InGaSbP in P4/nmm was studied in DFT (PBEsol), where its cell volume per atom equals 21.9 Å^3/atom.
Al2NP in P3m1 was studied in HSEsol, where its cell volume per atom equals 14.7 Å^3/atom.
HfAuAl in P-6m2 was studied in DFT (PBEsol), where its cell volume per atom equals 17.7 Å^3/atom.
Y2PtAg in Fm-3m was studied in LAK, where its cell volume per atom equals 23.3 Å^3/atom.
Within DFT-LDA, CdI2-type HfS2 is found to have a cell volume per atom of 20.7 Å^3/atom.
Within HSE12s, VNi in P21/m (+1.6% uniaxial strain along [010]) is found to have a cell volume per atom of 11.5 Å^3/atom.
Within DFT (PBEsol), Rb2CdF2Cl2 in I4/mmm is found to have a cell volume per atom of 23.4 Å^3/atom.
WSiC2 in P63mc was studied in SCAN, where its cell volume per atom equals 11.6 Å^3/atom.
Within DFT (PBEsol), Ge4Sn2S4TeSe in Cm (-0.5% biaxial strain in the (001) plane) is found to have a cell volume per atom of 22.2 Å^3/atom.
Fe6Co4MnNi in C2/m was studied in PET-OMat-S (machine-learned potential), where its cell volume per atom equals 11.4 Å^3/atom.
stannite-type CuMn2InSe4 was studied in DFT (r2SCAN), where its cell volume per atom equals 24.7 Å^3/atom.
Al3GaO6 in Pc (+2% uniaxial strain along [010]) was studied in PET-OMat-S (machine-learned potential), where its cell volume per atom equals 9.0 Å^3/atom.